We ran LDA on PBEsol geometries on structurally amorphous W$_{48}$N$_{12}$O$_{40}$ (melt-quenched) (remark: a learned potential made the glass) and found that its density of states at the Fermi level is 0.35 states/(eV atom).
We ran GGA-PBEsol on a free-standing [110] NW (diameter 1.74 nm) of cubic cobalt monoaluminide (space group No. 221) (84 atoms per repeat, as Al42Co42) and found that its density of states at the Fermi level is 0.570 states/(eV atom).
When a free-standing [0001] NW (diameter 1.59 nm) of hexagonal tungsten monocarbide (space group No. 187) (54 atoms per repeat, as W27C27) is calculated with r²SCAN (remark: magnetic here, unlike the bulk, perhaps spuriously; functionals differ widely on its moments), the density of states at the Fermi level is 0.297 states/(eV atom).
We ran RPBE on rescaled r²SCAN geometries on a free-standing 1.27 nm thick (110) film of Al3Zr (space group I4/mmm) (D023 structure, 9 atomic layers, both faces Al-terminated) and found that its density of states at the Fermi level is 0.297 states/(eV atom).
We ran r²SCAN on a freestanding (001) thin film (t = 1.17 nm) of tetragonal tantalum monoarsenide (space group No. 109) (8 atomic layers, unlike faces with the top one Ta-terminated, with 8.4 F atoms/nm² adsorbed in an ordered layer on the top face) and found that its density of states at the Fermi level (per atom of the conductor) is 0.334 states/(eV atom).
When a random distribution of Rh on the Ir sublattice of cubic iridium (space group No. 225) (5.8 per 100 lattice sites) is calculated with LDA on PBEsol geometries, the density of states at the Fermi level is 0.88 states/(eV atom).
We ran LDA on PBEsol geometries on randomly placed Zn atoms on W sites in W (space group Im-3m) (6.0 per 100 lattice sites) and found that its density of states at the Fermi level is 0.46 states/(eV atom).
When a free-standing 1.43 nm thick (110) film of ScAl (space group Pm-3m) (6 atomic layers) is calculated with r²SCAN, the density of states at the Fermi level is 0.399 states/(eV atom).